First-principles data

compound, case, method, remark, result
amorphous SiO2 with 4.1 OH groups/nm², "surface O atom (bonded to Si, and to Sn of the adsorbate; 0.3 Å below the adsorbate-free surface's top heavy atom; one of 2 alike) beside the adsorbed product of the step O-H* + O-SnBr3* → (O)2SnBr2* + HBr (earlier: SnBr4 binds at O-H and loses Br as HBr), coverage 0.69 per nm²", PBEsol ΔSCF on r²SCAN+rVV10 geometries, "its lab check passed, but had no case like this; one small patch, and a learned potential made the glass; the surface is metastable, as it has a lower form; the product may have lower forms", "EB(O 1s) (adsorbate-free surface E_vac = 0, calibrated to one experimental line) 537.68 eV; O 1s CLS relative to the substrate component -0.49 eV"
"hydroxylated monoclinic HfO2(001), with 7.6 bridging OH per nm²", "O atom (in C9H21O3Ti; bonded to C and Ti, and to Hf of the surface) of the adsorbed product of the step O-H* + Ti(OiPr)4 → O-Ti(OiPr)3* + iPrOH, coverage 0.95 per nm²", r²SCAN ΔSCF on r²SCAN+rVV10 geometries, "its lab check passed, but had no case like this; the product may have lower forms", "EB(O 1s) (adsorbate-free surface E_vac = 0, calibrated to one experimental line) 536.33 eV; O 1s CLS relative to the substrate component 1.03 eV; initial-state term of ΔEB(O 1s) relative to the substrate line 0.62 eV; final-state contribution to the O 1s core-level shift relative to the substrate peak 0.41 eV"